Computed values

At the r2SCAN meta-GGA level, a C–Ba defect pair (C_O–Ba_Hf) in baddeleyite-type HfO2 (+2 charge state, on the oxygen site with 3 hafnium neighbors between 2.04 and 2.14 Å) shows a QTAIM charge of a single O atom 2.0 Å away from the defect centre of -1.31 e, a QTAIM charge of a single Hf atom 2.4 Å away from the defect centre of 2.58 e, a QTAIM charge of a single Hf atom 2.6 Å away from the defect centre of 2.56 e, a Bader charge on a single O atom at 2.6 Å from the defect centre, the lower of 2 distinct values there of -1.38 e, a q_Bader(O) for one atom 2.6 Å from the defect center (higher of 2 distinct values at this distance) of -1.32 e and a Bader charge on a single O atom at 2.7 Å from the defect centre, the lower of 2 distinct values there of -1.34 e.

According to r2SCAN meta-GGA, a Ti–La defect pair (Ti_Zr–La_Zr) in monoclinic O2Zr (charge -1, atom: O with 1 Ti at 1.81 Å, 1 Zr at 2.16 Å and 1 La at 2.35 Å, 1.8 Å from the defect) has a ground-state partial charge on oxygen from Bader analysis of -1.21 e and an O Bader charge variation ΔQ with respect to the perfect lattice of 0.09 e.

At the r²SCAN on r²SCAN+rVV10 geometries level, a surface O atom (bonded to 3 La, and to Mo of the adsorbate; 0.8 Å below the adsorbate-free surface's top heavy atom) beside intact adsorbed MoO2Cl2 on hydroxylated hexagonal La2O3(0001) (10.0 OH/nm²) (areal coverage of 0.83 per square nanometer) (remark: one of several forms of this termination; the surface is metastable, as it has a lower form; partly dissociated, with a bond stretched by over 18%; a bond of the surface opens) shows an initial-state Bader charge of O (no core hole) of -1.17 e.

According to r2SCAN meta-GGA, a F–Be defect pair (F_O–Be_Ga) in β-Ga2O3 (0 charge state, on the gallium site coordinated by 4 O at 1.84 to 1.87 Å and the oxygen site coordinated by 3 Ga at 1.84 to 1.94 Å) has a QTAIM charge of a single O atom 3.7 Å away from the defect centre of -1.30 e and an average net Bader charge of 2 oxygen atoms at a distance of 3.8 Å from the defect centre of -1.31 e.

According to r²SCAN on r²SCAN+rVV10 geometries, an O atom (in C12H21O5Ti; bonded to O and C; one of 2 alike) of the adsorbed product of the step O-Ti(C5Me5)(OMe)2* + O3 → O-Ti(OMe)2(C5Me5O3)* (earlier: Ti(C5Me5)(OMe)3 binds at O-H and loses OMe as MeOH) on low-cristobalite SiO2 (101) facet terminated by single silanols at 4.9/nm² (areal coverage of 0.61 per square nanometer) (remark: the product may have lower forms) has an initial-state Bader charge of O (no core hole) of -0.52 e and a peak-to-peak variation of the initial-state oxygen 1s shift among like atoms of 0.16 eV.